Calculated properties

| Formula | Space group | Method | Result |
|---|---|---|---|
| Sc5Ta2N8 | No. 71 | r2SCAN meta-GGA | crystallographic density D_x 6.60 g cm⁻³; energy relative to the most stable decomposition products 55 meV per atom; E_coh 6.81 eV atom⁻¹; density of states at the Fermi level 0.12 per eV per atom |
| TlCaVO5 | No. 15 | r2SCAN meta-GGA | crystallographic density D_x 5.60 g cm⁻³; energy relative to the most stable decomposition products 40 meV per atom; E_coh 5.16 eV atom⁻¹ |
| Cu2MgSiTe4 | No. 121 | r2SCAN meta-GGA | crystallographic density D_x 5.17 g cm⁻³; energy relative to the most stable decomposition products 24 meV per atom; E_coh 3.25 eV atom⁻¹ |
| Ca14YRuO4(O2)14 | No. 119 | r2SCAN meta-GGA | crystallographic density D_x 3.55 g cm⁻³; energy relative to the most stable decomposition products 162 meV per atom; E_coh 4.75 eV atom⁻¹ |
| Ag6SnF12 | No. 148 | r2SCAN meta-GGA | crystallographic density D_x 5.74 g cm⁻³; energy relative to the most stable decomposition products 5 meV per atom; E_coh 3.25 eV atom⁻¹; density of states at the Fermi level 0.44 per eV per atom |
| TaReIrAl | No. 216 | r2SCAN meta-GGA | crystallographic density D_x 16.19 g cm⁻³; E_coh 7.22 eV atom⁻¹; density of states at the Fermi level 0.029 per eV per atom |
| Li4SrO | No. 129 | r2SCAN meta-GGA | crystallographic density D_x 1.86 g cm⁻³; energy relative to the most stable decomposition products 29 meV per atom; E_coh 2.79 eV atom⁻¹; density of states at the Fermi level 0.31 per eV per atom |
| In2Zr7N8 | No. 187 | r2SCAN meta-GGA | crystallographic density D_x 6.95 g cm⁻³; E_coh 6.51 eV atom⁻¹; density of states at the Fermi level 0.169 per eV per atom |
| Cd4Zn12S15 | No. 217 | r2SCAN+rVV10 | crystallographic density D_x 4.55 g cm⁻³; energy relative to the most stable decomposition products 22 meV per atom; E_coh 3.20 eV atom⁻¹ |
| LiMgOF | No. 123 | r2SCAN meta-GGA | crystallographic density D_x 3.03 g cm⁻³; energy relative to the most stable decomposition products 308 meV per atom; E_coh 4.52 eV atom⁻¹ |
| V3Ge2Si4 | No. 21 | r2SCAN meta-GGA | crystallographic density D_x 5.77 g cm⁻³; energy relative to the most stable decomposition products 76 meV per atom; E_coh 4.82 eV atom⁻¹; density of states at the Fermi level 0.50 per eV per atom |
| Nb2FeAl3 | No. 194 | r2SCAN meta-GGA | crystallographic density D_x 5.91 g cm⁻³; energy relative to the most stable decomposition products -30 meV per atom; E_coh 5.13 eV atom⁻¹; density of states at the Fermi level 0.34 per eV per atom |